Calculated properties

Task: estimate the PET-OMat-S (machine-learned potential) result for Mo<sub>3</sub>B<sub>4</sub> in Immm.
Answer: shear modulus (Hill average) 154.6 GPa, Young's modulus (Hill average) 394.6 GPa, Poisson's ratio (Hill average) 0.276, longitudinal speed of sound in a polycrystal 7.854 km/s, transverse speed of sound in a polycrystal 4.367 km/s and elastic Debye temperature 679.2 K

Q: What does LDA (VWN) give for MgGa<sub>2</sub>GeN<sub>4</sub> in I-42m (-1.5% strain applied along the [001] axis)?
A: The calculated smallest direct gap is 2.168 eV.

Task: estimate the HSE06 hybrid DFT result for barium dioxide (BaO<sub>2</sub>) in Cmcm (-3.6% strain applied along the [010] axis).
Answer: calculated smallest direct gap 4.476 eV

Task: estimate the r2SCAN meta-GGA result for CaMgFe4O6 in C2/m (remark: doubtful: the cell and its end members may not have kept one structure).
Answer: energy of mixing from MgFe2O3 and CaFe2O3 in the Immm structure -5.917 meV/atom